First-principles data

According to r²SCAN, the point defect W$_\text{Ge}$ in alpha-germanium (remark: this charge state isn't settled) has a W–Ge nearest-neighbour bond length for charge -1 of 2.43 Å and a displacement of W from the lattice site in charge state -1 of 0.01 Å.